Computed values

We ran r²SCAN on Ta_i in diamond-cubic germanium [Fd-3m] (remark: the spin is unsure; a lower state may be missing) and found that its number of unpaired electrons in the +1 charge state is 0.0, its number of unpaired electrons in the 0 charge state is 1 and its local magnetic moment on the Ta atom in charge state 0, within its PAW sphere is 0.28 μ_B.

We ran r²SCAN on Mg_Ga in beta-gallia (Wyckoff position 4i, 6-fold coordinated by O, average bond length 2.00 Å) and found that its number of unpaired electrons in the 0 charge state is 1 and its number of unpaired electrons in the -1 charge state is 0.0.

When Sr_W in 2H-tungsten(IV) selenide is calculated with r²SCAN+rVV10 (remark: the spin is unsure), the number of unpaired electrons in the -2 charge state is 2 and the local magnetic moment on the Sr atom in charge state -2, within its PAW sphere is 0.07 μ_B.

We ran r²SCAN on Cl_i in YAG (yttrium aluminium garnet) (remark: a lower state may be missing; the guest may have taken a host atom's site) and found that its number of unpaired electrons in the -1 charge state is 0.0.

When F on O's site in cubic Sc2O3 [Ia-3] is calculated with r²SCAN, the number of unpaired electrons in the +1 charge state is 0.0, the number of unpaired electrons in the 0 charge state is 1 and the number of unpaired electrons in the -1 charge state is 0.0.

When Zn_Si in zinc-blende GeSi is calculated with r²SCAN, the number of unpaired electrons in the 0 charge state is 0.0, the number of unpaired electrons in the -1 charge state is 1, the number of unpaired electrons in the -2 charge state is 0.0 and the local magnetic moment on the Zn atom in charge state -1, within its PAW sphere is 0.06 μ_B.

When C_Al in corundum (aluminium oxide) is calculated with r²SCAN, the number of unpaired electrons in the -5 charge state is 0.0.

When P_i in tetraboron carbide [Cm] is calculated with r²SCAN (remark: the spin is unsure; a lower state may be missing), the number of unpaired electrons in the +3 charge state is 0.0, the number of unpaired electrons in the +2 charge state is 1, the number of unpaired electrons in the +1 charge state is 0.0, the number of unpaired electrons in the 0 charge state is 1, the number of unpaired electrons in the -1 charge state is 0.0 and the number of unpaired electrons in the -3 charge state is 0.0.